Computed values

formula	symmetry	expt.	theory	computed bandgap [eV]
orthorhombic Cs₂ThO₃	Cmc2₁, no. 36	-	HSE06	4.07
CsAuO	I4/mmm	-	HSE06	2.47
triclinic Ag₃F₈	P-1, no. 2	-	HSE06	2.37
tetragonal NaLaO₂	I4₁/amd, no. 141	-	HSE06	4.74
rhombohedral Sr₂LuTaO₆	R-3, no. 148	-	HSE06	5.43
tetragonal Na₂TlInS₄	I-4, no. 82	-	r²SCAN	1.88
tetragonal RbO₂	-	-	PBE	0.00
Na2Cd4S5	R3m	-	r²SCANh	1.87
TlBr	I41md	TlBr (Pm-3m): band gap = 2.7 eV	HSE06	3.23
CaIr3In4	P4/mmm	-	r²SCAN	0.00
tetragonal LaOF	-	-	HSE06	6.09
AgScSe2	R3m	-	HSE06	1.69